First-principles data

[r2SCAN meta-GGA] BaAu2As2 in I4/mmm, No. 139: average volume per atom = 23.5 A^3/atom
[r2SCAN+rVV10] BaPb2F6 in I4/mmm, No. 139: theoretical density = 6.89 g/cm³, decomposition energy (negative if stable) = 15 meV atom⁻¹, E_coh per atom = 4.65 eV atom⁻¹
[phonons at Γ and the response to a field (r2SCAN)] Mg2GeO4 in P4122, No. 91, temperature: 300, bands: hse06, carriers: electrons, doping: 19: ε_static as supplied to AMSET = 8.3, effective phonon energy for polar optical scattering = 84 meV
[r2SCAN meta-GGA] NiPdZn2 in I4/mmm, No. 139: net spin moment = 0.00 Bohr magnetons per atom
[r2SCAN meta-GGA] Ir4SnSi2 in I4/mcm, No. 140: average volume per atom = 15.9 A^3/atom
[DD-r2SCANH with spin-orbit coupling] double perovskite Sr2AlNbO6: computed E_gap = 5.46 eV
[DFT (PBE)] ordered Ba0.5Sr0.5Tl3 in P4/mmm, No. 123: formation energy = -0.25 eV atom⁻¹
[HSE06 hybrid DFT] AgPO3 in P21/c, No. 14: computed minimum direct band gap = 3.53 eV
[r2SCAN+rVV10] In2SeS in C2/c: formation energy = -0.65 eV atom⁻¹
[DFT (PBE)] Nb2Se3S3 in Pm: formation energy = -0.73 eV atom⁻¹
[r2SCAN meta-GGA] AlNbO4 in I41md, temperature: 300: LTC in the direction of easiest heat flow at 300 K from the phonon Boltzmann equation at the r2SCAN level = 6.89 W m⁻¹ K⁻¹, minimum over directions of the lattice thermal conductivity κ_l at 300 K from r2SCAN Boltzmann transport = 5.19 W m⁻¹ K⁻¹, κ_L,max/κ_L,min at 300 K (r2SCAN, BTE) = 1.33, isotopically pure average lattice thermal conductivity at 300 K (r2SCAN, BTE) = 6.32 W m⁻¹ K⁻¹, ⟨Γ/ω⟩ (phonon BTE, r2SCAN, 300 K) = 3.5 %, fraction of the phonon thermal conductivity carried by interband tunneling at 300 K (r2SCAN BTE) = 11 %
[r2SCAN+rVV10] NbO2F in P-6m2: computed E_gap = 2.70 eV [observed: NbO2F (ReO3 type, Pm-3m): optical gap = 3.1 eV (diffuse reflectance)]
[phonons alone in r2SCAN, at 300 K] Ca3Ir4Al4 in I-43m, No. 217: r2SCAN electron mean free path at 300 K = 7.2 nm
[r2SCAN+rVV10] Li2LaGeN2 in P21/m: average volume per atom = 14.4 A^3/atom
[DFT (PBE)] ScTiRe2 in Fm-3m, No. 225: average volume per atom = 16.1 A^3/atom
[r2SCAN meta-GGA] K2Zn(CO3)2 in R-3m, No. 166: formation energy = -1.75 eV atom⁻¹